{"formula": "m-HfO2(-111) with 2.3 terminal and 2.3 bridging OH nm⁻², after Br substitution of 0.8 OH nm⁻²", "case": "1.31 nm² supercell", "xc": "r2SCAN+rVV10", "N_broken (back bonds, per cell)": 0.0}
{"formula": "a rearranged form of fluorinated rutile TiO2(110), with terminal F and bridging F, after replacing 0.9 O per nm² by 2 F each", "case": "1.15 nm² cell", "xc": "r2SCAN+rVV10", "remark": "sensitive to the slab's thickness", "N_broken (back bonds, per cell)": 0.0}